Compound; Symmetry; Method; Remark; net spin moment [μ_B/atom]
V3GeN; Cmcm; r2SCAN; -; 0.00
tetragonal SrMgSiS4; I-4, tetragonal; r²SCAN+rVV10; -; 0.00
trigonal MnCl; P-3m1, trigonal; r²SCAN+U+rVV10; -; 0.00
orthorhombic Li4AgCrCl8; Cmmm, orthorhombic; r²SCAN+U; the magnetic order is undecided; 0.21
trigonal KNi2NbO6; P312, trigonal; r²SCAN+rVV10; -; 0.00
cubic Tl2GeBr6; Fm-3m, cubic; rev-vdW-DF2; -; 0.00
Rb2FeTe2; Ibam; r2SCAN; -; 0.00
tetragonal MgNiO2; P4/mmm, tetragonal; r²SCAN+rVV10; -; 0.00
orthorhombic Lu2ZrO5; Cmcm, orthorhombic; r2SCAN; -; 0.00
rhombohedral Ti2Fe2Co2InSn; R-3m, rhombohedral; r2SCAN; -; 0.00
tetragonal ZrPdAuSi2; I-4m2, tetragonal; PBE; -; 0.00
monoclinic N2SeS2O2; P2_1, monoclinic; r²SCAN+D4; -; 0.00
UMo2Ir17; R-3m; r2SCAN; -; 0.00
cubic MgCu2Ga; Fm-3m, cubic; PBE; -; 0.00
triclinic Ca2Y2Fe3O9; P1, triclinic; r2SCAN; -; 0.00
tetragonal Tl2Ba3O5Br; P4/mmm, tetragonal; r²SCAN+rVV10; -; 0.00
ullmannite-type NiSbSe; -; PBE; -; 0.00
hexagonal TiAl2; P6_3/mmc, hexagonal; r2SCAN; -; 0.00
rhombohedral NaLi2Pt2Zn3; R3m, rhombohedral; r2SCAN; -; 0.00
Be3Sc2F12; P213; PBE0; -; 0.00
monoclinic Na2Ga2O3; C2/m, monoclinic; r2SCAN; -; 0.00
hexagonal KNaTeO3; P6_3, hexagonal; PBE; -; 0.00
hexagonal W2Co3Ni3; P6_3/mmc, hexagonal; r2SCAN; -; 0.00
hexagonal Lu5Ge3; P6_3/mcm, hexagonal; r2SCAN; -; 0.00
Mn5Si3-type Zr5Si3; P63/mcm; r2SCAN; -; 0.00
orthorhombic Ba2YInO5; Ima2, orthorhombic; r2SCAN; -; 0.00
cubic K2URuO6; Fm-3m, cubic; r2SCAN; -; 0.00
rhombohedral RbSbF6; R-3, rhombohedral; HSE06; -; 0.00
tetragonal Ra2YPaO6; I4/m, tetragonal; r2SCAN; -; 0.00
hexagonal SrAs; P-62m, hexagonal; r2SCAN; -; 0.00
CrO(OH); Pmn21; r²SCAN+rVV10; -; 0.00
monoclinic FeVSiO5; C2/c, monoclinic; PBE+U; -; 0.38